ordered TiSi$_{0.5}$Ge$_{1.5}$ (1 0 0) (C2), 4.3 Å film | PBE | work function: 4.4 eV
SrPtAs (11$\bar{2}$0) (P6$_{3}$/mmc), 8.6 Å film | LDA | work function: 3.9 eV
orthorhombic TiNiSi (1 0 0) (Pnma), 12.2 Å film | PBEsol | work function: 4.8 eV
ordered PtS$_{0.5}$Se$_{0.5}$Te (11$\bar{2}$0) (P3m1), 3.9 Å film | PBEsol | work function: 4.4 eV